| Compound | Case | Functional | Remark | Vertical level above valence band of Si (charge +1 to 0) [eV] | Relaxation energy after the vertical transition (charge +1 to 0) [eV] | Mass-weighted displacement ΔQ between the charge states (+1/0) [amu^½ Å] |
|---|---|---|---|---|---|---|
| structural model 2 of the Si(001)/SiO2 interface | Si dangling bond (backed by three Si, a centre of the Pb family) near the interface, 1.3 Å into the Si from interface 2 | HSE06 | one site in one model; one charge is only metastable; this method failed its lab check | 0.12 | 0.30 | 2.6 |
| V_O near the interfaces of a HfO2/SiO2 bilayer on Si(110) | 1.0 Å into the amorphous SiO2 from interface 2, the first interface of SiO2 with HfO2, at a site bonded to 2 Hf + 1 Si | HSE06 | one site in one model; one charge is only metastable; this method missed its lab check; includes rebonding | 1.33 | 1.70 | 10.6 |